{"formula": "ScTiNO2", "sg": "I212121", "xc": "TM", "calculated band gap [eV]": 1.5}